Computed values

With DFT (r2SCAN), we obtain for Sc<sub>5</sub>Mn<sub>2</sub>C<sub>7</sub> (#65) an elastic constant (C11) of 300 GPa, an elastic constant (C12) of 46.2 GPa, an elastic constant (C13) of 17.3 GPa, an elastic constant (C22) of 302 GPa, an elastic constant (C23) of 73.1 GPa and an elastic constant (C33) of 296 GPa.

With DFT (r2SCAN), we obtain for Ca<sub>3</sub>Pt<sub>4</sub>Ga<sub>4</sub> (#217) an elastic constant (C11) of 154 GPa, an elastic constant (C12) of 78.4 GPa and an elastic constant (C44) of 28.9 GPa.

With r2SCAN+U, we obtain for Mg2Ni3O8 (C2/m) an elastic constant (C11) of 271 GPa, an elastic constant (C12) of 88.1 GPa, an elastic constant (C13) of 124 GPa, an elastic constant (C22) of 323 GPa, an elastic constant (C23) of 103 GPa and an elastic constant (C33) of 260 GPa.

With DFT (r2SCAN), we obtain for Ca<sub>2</sub>YTaO<sub>6</sub> (#7) an elastic constant (C44) of 69.3 GPa, an elastic constant (C55) of 73.7 GPa, an elastic constant (C66) of 62.5 GPa, an elastic constant (C15) of -4.4 GPa, an elastic constant (C25) of -13.9 GPa and an elastic constant (C35) of 14.8 GPa.

With DFT (r2SCAN), we obtain for Cr<sub>5</sub>Rh<sub>6</sub>As (#71) an elastic constant (C11) of 275 GPa, an elastic constant (C12) of 168 GPa, an elastic constant (C13) of 124 GPa, an elastic constant (C22) of 287 GPa, an elastic constant (C23) of 161 GPa and an elastic constant (C33) of 290 GPa.

Calculations on La2Co5Si4 (Fmmm) with DFT (r2SCAN) yield an elastic constant (C44) of 91.6 GPa, an elastic constant (C55) of 94.2 GPa and an elastic constant (C66) of 76.7 GPa.

With DFT (r2SCAN), we obtain for platinum pernitride (PtN<sub>2</sub>) (#205) an elastic constant (C11) of 766 GPa, an elastic constant (C12) of 98.2 GPa and an elastic constant (C44) of 146 GPa.

Calculations on Y2PdZn (P4/mmm) with DFT (r2SCAN) yield an elastic constant (C11) of 124 GPa, an elastic constant (C12) of 55.7 GPa, an elastic constant (C13) of 58.9 GPa, an elastic constant (C33) of 126 GPa, an elastic constant (C44) of 39.5 GPa and an elastic constant (C66) of 31.0 GPa.